First-principles data

Calculations on hexagonal Al2Pd4YLa [P-6m2] with PET-OMat-S (machine-learned potential) yield an elastic stiffness coefficient c44 of 28.84 GPa, a Voigt-Reuss-Hill Poisson ratio ν_VRH of 0.335, a vL (polycrystal) of 4.341 km/s, an isotropic aggregate VS of 2.161 km/s and a θD from the mean sound velocity of 265.7 K.

With PET-OMat-S (machine-learned potential), we obtain for trigonal Cd8S3SeTe4 [P3m1] an elastic stiffness coefficient c44 of 11.65 GPa, a Voigt-Reuss-Hill Poisson ratio ν_VRH of 0.349, a vL (polycrystal) of 3.363 km/s, an isotropic aggregate VS of 1.618 km/s and a θD from the mean sound velocity of 171.4 K.

Calculations on Sn4GeSe5 [I4] with DFT-PBEsol yield an elastic stiffness coefficient c44 of 8.26 GPa and a Voigt-Reuss-Hill Poisson ratio ν_VRH of 0.294.

Calculations on CsPbBiBr6 [P312] with PET-MAD-S 1.6 (machine-learned potential) yield an elastic stiffness coefficient c44 of 5.39 GPa, a Voigt-Reuss-Hill Poisson ratio ν_VRH of 0.383, a vL (polycrystal) of 1.807 km/s, an isotropic aggregate VS of 0.786 km/s and a θD from the mean sound velocity of 74.34 K.